crystal & space group & case & functional & remark & result \\
\hline
CaRu2O4 & Pnma & - & r2SCAN & - & volume 10.9 Å³ per atom \\
Hf2GeO6 & C2/c & - & r2SCAN & - & density 9.14 g/cm³; energy above competing phases 29 meV/atom; cohesive energy 6.86 eV/atom \\
Mg2MnSnO6 & R-3, no. 148 & - & r2SCAN+U+rVV10 & - & volume 10.4 Å³ per atom \\
MgTi3B & Pm-3m, no. 221 & - & r2SCAN & - & density 3.59 g/cm³; cohesive energy 4.54 eV/atom; states at Fermi level 0.512 per eV per atom \\
MgSb2Te4 & P-3m1 & - & r2SCAN+rVV10 & - & density 5.37 g/cm³; energy above competing phases 117 meV/atom; cohesive energy 2.76 eV/atom \\
LaCo2AlO5 & Cmcm & - & r2SCAN+U & - & largest atomic moment 2.57 μB; magnetisation 0.00 T; lead of parallel spins over the best other order -9 meV per magnetic atom \\
ScBe4C2N & R3m, no. 160 & (01-18) slab & r2SCAN & may be polar & surface energy 1.43 J/m² \\
Ba2CuTaTe5 & P-1, no. 2 & - & r2SCAN & - & density 5.65 g/cm³; energy above competing phases 112 meV/atom; cohesive energy 4.06 eV/atom \\